Simulation summary

compound, space group, case, theory, remark, mean electron mass [m_e]
Cs5AuP2, R-3m, -, mBJ, -, 0.48
Al₃Ga₅N₄P₄, P1, -, LMBJ, doubtful, 0.27
MgZn3C4N8, C2, -, PBEsol, -, 0.80
Na₅Cl₄Br, C2/m, -, PBEsol, -, 0.37
BeCd₃Te₂Se₂, Cmm2, -, PBEsol, -, 0.10
Sc2S2Se, Immm, -, GAM, -, 0.53
SrScAgTe₃, P2₁/m, -, MS2, -, 0.47
CdI2-type CaI₂, -, "2D sheet, N = 4 layers", HSE06+D3, -, 0.57
KTl₂AgH₄, Imm2, -, LAK, -, 0.39
SiSe, Cmc21, "sheet, 2 layers", vdW-DF-cx, -, 0.44
PbCdBr₂I₂, C2/m, "2D sheet, N = 2 layers", PBEsol+D3(BJ), -, 0.39
Bi2SO6, C2/c, -, PBEsol, -, 0.52
InAl₂Ga₂BP₆, Cm, -, PBEsol, -, 0.24
Au₄ZnHgGe₂S₈, Pm, -, r2SCAN, -, 0.48
In4Al5Ga3P6As6, P1, -, LDA, -, 0.12
Al₂GeTe, I4̄2d, -, BEEF-vdW, doubtful, 0.14